Computed values

Y2CuO4 (space group Cmce), (110) surface, 9.8 Å film / r2SCAN / ionization potential (IP): 4.94 eV
orthorhombic BaNb2O6(100) surface (space group Pbam), 9.1-Å-thick slab / HSE06 / ionization potential (IP): 6.81 eV
rhombohedral Mo6BiSe8 (space group R-3), v_Mo (q = 0) defect, 30-site supercell / GFN1-xTB (tight binding) / electronic density of states near the Fermi level (within about 0.4 eV): 0.800 states/eV per atom
LiCO2 (space group P21/c), neutral O vacancy (site 2 of 2), 32-atom cell / HSE06 / calculated occupied-unoccupied gap: 2.977 eV
cubic Mg6SiO8 (space group Fm-3m), Al_Mg defect, sublattice concentration 1/12 / HSE06 / calculated largest gap near E_F: 6.123 eV / calculated occupied-unoccupied gap: 0.000 eV
tetragonal Fe6AlSi (space group P4/mmm), Ge_Si defect, sublattice concentration 1/4 / r2SCAN / lattice parameter along the a axis: 3.621 angstrom / lattice constant c: 7.252 angstrom / ⟨d_NN⟩ (dopant site, 12-fold coordination): 2.565 angstrom / ΔV_atom/V_atom: 0.760 %
lanarkite (Pb2SO5) / AK13 (remark: doubtful) / hole effective mass (harmonic mean over directions): 2.262 m_e
orthorhombic WMoS2Se2 (space group Pmc2_1), two-dimensional (2D) nanosheet, 1L / rev-vdW-DF2 / formation energy: -0.75 eV per atom
Na2Li2IrO4 (space group C2/m), neutral O vacancy (4-fold site), 27-atom cell / HISS / calculated occupied-unoccupied gap: 1.325 eV / total spin magnetic moment of the cell: 3 μB / largest on-site spin moment: 0.610 μB
W2Se3Te, S substituting for Se (site 1 of 3) in a sheet, 5.56% S / HSE06 (remark: doubtful: differences from other cells or methods may come from unequal k-meshes, smearings or other settings) / E_vac − E_CBM: 4.99 eV
orthorhombic BaSrGe3(001) surface (space group Cmcm), 6.3-Å-thick slab / r2SCAN / surface formation energy: 0.58 J/m^2
NbWV2S8 (space group Pmm2), neutral S vacancy (next to 2 Nb and 1 V), 24-atom cell / PBEsol+DMFT / largest local d moment surviving at long times in the paramagnet: 0.390 μB / max. instantaneous d moment: 1.846 μB
orthorhombic HfCo6Zn5(010) surface (space group Cmmm), 6.1-Å-thick slab / HSE06 / spin polarization near E_F: 5.58 % / largest on-site spin moment: 1.879 μB
rhombohedral KGdS2 (space group R-3m) / HSE06 / largest on-site spin moment: 7.015 μB
orthorhombic AgSnInSe3(010) surface (space group Cmcm), 13.4-Å-thick slab / r2SCAN / average nearest-neighbor distance: 2.629 angstrom / film thickness (nucleus to nucleus): 12.22 angstrom / shortest interatomic distance d_min: 2.502 angstrom
orthorhombic LaLuTa2N4O2 (space group Fmm2) / LDA (remark: doubtful: it includes the strain energy of another functional's geometry) / formation energy: -2.20 eV per atom